Calculated properties

* BiClF2 (space group P4/mmm): r²SCAN (remark: doubtful: the cell and its end members may not have kept one structure) energy relative to the composition-weighted average of BiF3 and BiCl3 in their Pm-3m forms -5.913 meV/atom